Within DD-r²SCANH, Al4Mg3N10Si3 [P1] is found to have a theoretical energy band gap of 6.43 eV.